formula & symmetry & method & remark & energy of mixing from SiO2 and HfO2 in the P42/mnm structure [meV/atom] \\
\hline
Hf3SiO8 & Immm & LAK & doubtful: it includes the strain energy of another functional's geometry & 118.5 \\
HfSiO4 & I41md, tetragonal & DFT-PBEsol & doubtful: the cell and its end members may not have kept one structure & 158.8 \\